Computed values

- BiTe2Br4 (space group P-1): DFT-LDA (remark: doubtful: it includes the strain energy of another functional's geometry) E_form -0.7 eV per atom
- Zr3Te (space group P4/mmm): DFT (PBEsol) lowest q = 0 optical phonon frequency ν_opt (minus sign if imaginary) 125.5 1/cm
- Mg3Y3Au2Ga (space group P-62m), neutral Ga self-interstitial, supercell size: 27 atoms: r2SCAN+SOC electronic DOS in a window of about ±0.4 eV centered on the Fermi energy 0.513 states/eV per atom
- Pt5AlSi (space group P4/mmm), neutral Si vacancy, 28-atom cell: DFT (r2SCAN) electronic DOS in a window of about ±0.4 eV centered on the Fermi energy 0.604 states/eV per atom
- cubic perovskite strontium metasilicate, Ta substitutional on Sr, substituted fraction x = 1/7: DFT (PBEsol) (remark: doubtful: the moment doesn't fit the electron count, so bands are partly filled on this k-mesh) calculated largest E_g near the Fermi energy 2.943 eV, calculated energy separation between the highest filled and lowest empty states 0.000 eV
- Hg7Se3Te4 (space group Cm), neutral Hg vacancy (site 1 of 7), 42-atom cell, from the pure elements: hybrid DFT (HSE06) (remark: doubtful: it includes the strain energy of another functional's geometry) ΔE_f 2.3 eV
- InScAl2O6 (space group Cm): DFT (PBEsol) electron effective mass 0.41 m_0
- ZrCoGe (space group Pnma): DFT (r2SCAN) E_form -0.7 eV per atom
- BaCuSi (space group P-6m2), (11-20)-oriented surface, 8.2 Å thick layer: DFT (r2SCAN) electronic DOS in a window of about ±0.2 eV centered on the Fermi energy 0.728 states/eV per atom
- Hf3Sc3Ru4Ga2 (space group I4/mmm): DFT (r2SCAN) bulk modulus 148 GPa
- α-lithia, Si substitutional on O, substituted fraction x = 1/16: HLE16 total spin moment m_s of the cell 2 μ_B, maximum site-projected spin moment 0.622 μ_B
- copper aluminum telluride (space group I-42d), Fe substitutional on Cu, substituted fraction x = 1/8: vdW-DF2 (remark: doubtful: it includes the strain energy of another functional's geometry) ΔE_sub 0.9 eV
- Fr2ScAgCl6 (space group Fm-3m): hybrid DFT (HSE06) calculated E_g 5.0 eV
- Ca4AuAgN2 (space group Amm2): SevenNet-l3i5+D3(BJ) (machine-learned potential) lowest q = 0 optical phonon frequency ν_opt (minus sign if imaginary) 37.36 1/cm
- Ra2CaPtO6 (space group Fm-3m), neutral O self-interstitial, supercell size: 40 atoms: r2SCAN-L electronic DOS in a window of about ±0.4 eV centered on the Fermi energy 0.624 states/eV per atom
- Ag3AuSn2S4Te2 (space group P1): DFT (PBEsol) calculated density 6.060 g cm⁻³, mean distance to the closest neighbouring atom 2.453 Å, lattice parameter a 6.964 Å, unit cell dimension b 7.082 Å, c 7.146 Å, avg. distance from Ag to its 4 NNs 2.588 Å